Simulation summary

[HSE06 on r2SCAN geometries] amorphous phase of In-Ga-Zn-O with 1:4:1 cation stoichiometry, Zn atom (neighbours O at 1.89, 1.95, 2.07, 2.21 and 2.43 Å; H at 2.04 Å; nearest metal Ga at 2.81 Å; 2.04 Å from the defect) at interstitial H (charge 0; as H on metal; nearest metals Zn at 2.0 Å, Ga at 2.1 Å, Ga at 2.6 Å, Ga at 2.9 Å and Ga at 3.2 Å) (remark: a learned potential made the glass; this form is never the stable one in HSE06): s-channel spin population in the atom's projector augmented-wave sphere = -0.006 electrons, p-orbital spin population in the atom's PAW sphere = 0.005 electrons, spin-up minus spin-down d occupation in the atom's PAW sphere = 0.031 electrons